First-principles data

Compound; Space group; System; Functional; Remark; Surface energy per unit area [J m-2]
chalcopyrite magnesium germanium phosphide(1 1 0) slab; -; -; r2SCAN+rVV10; -; 0.94
olivine-type LiScSiO₄(1 2 1) slab; -; -; r2SCAN meta-GGA; -; 1.27
Sc4GaS2; Cmcm; (130) surface; r2SCAN meta-GGA; -; 0.95
Pb5Te7; C2/m; (203) surface; r2SCAN+rVV10; perhaps lowered by a distortion; 0.20
cubic BaTiO3; Pm-3m; (211) surface; r2SCAN+rVV10; -; 1.20
Zr2TiN; Immm; (105) surface; DFT (PBEsol); -; 1.96
monoclinic ordered Li₂Mg₀.₅Hg₀.₅(0 0 1) slab; P2₁/m; -; r2SCAN meta-GGA; -; 0.62
A15 V₃Co(2 2 1) slab; -; spin polarisation off; r2SCAN meta-GGA; -; 3.35
Co8N; Fm-3m; (110) surface; r2SCAN meta-GGA; -; 2.27
cubic Al₅Se₈(2 1 0) slab; F-43m; -; r2SCAN meta-GGA; perhaps lowered by a distortion; 0.19
δ-WN; P-6m2; (10-11) surface; r2SCAN meta-GGA; -; 1.57
monoclinic Cs₁₂Hg₁₁GeSb₁₂Se₃₆(1 0 -1) slab; Cm; -; r2SCAN meta-GGA; may be polar; 0.25
tetragonal ThOs₂Ge₂(1 0 3) slab; I4/mmm; -; r2SCAN meta-GGA; -; 1.53
orthorhombic HoGa(0 1 0) slab; Cmcm; -; r2SCAN meta-GGA; -; 0.89
tetragonal TiCo₄Be₃(2 1 0) slab; P4/mmm; spin polarisation off; r2SCAN meta-GGA; -; 3.07
tetragonal ScNi₂Ge₃(0 0 1) slab; I4/mmm; spin polarisation off; r2SCAN meta-GGA; -; 0.64
tetragonal LiCuIn₄(1 1 0) slab; I4/mcm; -; r2SCAN meta-GGA; -; 0.52
rhombohedral Si₁₉Te₈(21-31) slab; R3c; -; r2SCAN meta-GGA; perhaps lowered by a distortion; 0.71
tetragonal NaPrMo₂O₈(1 2 3) slab; I-4; -; r2SCAN meta-GGA; -; 0.75
monoclinic Sr₂SiS₄(0 1 1) slab; P2₁/m; -; r2SCAN+rVV10; -; 0.45
trigonal BiInTe(10-13) slab; P-3m1; -; r2SCAN meta-GGA; -; 0.42
monoclinic Ti₅Al₂(2 0 1) slab; C2/m; -; r2SCAN meta-GGA; -; 1.97
Cu2GaTe3; Cc; (101) surface; r2SCAN+rVV10; -; 0.56
B2 VFe(2 2 1) slab; -; -; r2SCAN meta-GGA; -; 2.73